DFT results

crystal & symmetry & theory & result \\
\hline
Mn$_2$KPS & I4mm & PBE, unrelaxed & mean altermagnetic splitting in PBE 0.305 eV; largest altermagnetic splitting in PBE 0.84 eV; largest site moment in PBE 3.38 μB \\
OsKO$_2$F$_2$ & C222$_1$ & PBE, unrelaxed & mean altermagnetic splitting in PBE 0.000 eV; largest altermagnetic splitting in PBE 0.00 eV; spin polarisation of a current along its best direction in PBE 0.0 %; largest site moment in PBE 0.00 μB \\
PdNaF$_4$ & P2$_1$/c & PBE, unrelaxed & mean altermagnetic splitting in PBE 0.021 eV; largest altermagnetic splitting in PBE 0.10 eV; largest site moment in PBE 0.39 μB \\
VOHBr & I4$_1$md & PBE, unrelaxed & mean altermagnetic splitting in PBE 0.031 eV; largest altermagnetic splitting in PBE 0.19 eV; largest site moment in PBE 2.19 μB \\
FeRuO4 & I41md & PBE, unrelaxed & mean altermagnetic splitting in PBE 0.101 eV; largest altermagnetic splitting in PBE 0.65 eV; spin polarisation of a current along its best direction in PBE 41 %; largest site moment in PBE 3.03 μB \\
CoF$_3$ & C2/c & PBE, unrelaxed & mean altermagnetic splitting in PBE 0.041 eV; largest altermagnetic splitting in PBE 0.20 eV; largest site moment in PBE 2.81 μB \\
CoFeMnAs & I4$_1$/amd & PBE, unrelaxed & mean altermagnetic splitting in PBE 0.045 eV; largest altermagnetic splitting in PBE 0.42 eV; spin polarisation of a current along its best direction in PBE 26 %; largest site moment in PBE 3.25 μB \\
Mn$_2$NaAsSe & I4mm & PBE, unrelaxed & mean altermagnetic splitting in PBE 0.244 eV; largest altermagnetic splitting in PBE 0.62 eV; largest site moment in PBE 3.59 μB \\